| crystal | symmetry | case | method | result |
|---|---|---|---|---|
| In₃AgAu₆ | P2₁/m | (001) slab, 10.1 Å film | MS0 | average DOS within approximately ±0.2 eV of the Fermi level 0.307 states/eV per atom |
| AuTa₄SiC₂ | P-6m2 | neutral V_C defect, 32-atom cell | TASK | average DOS within approximately ±0.4 eV of the Fermi level 0.408 states/eV per atom |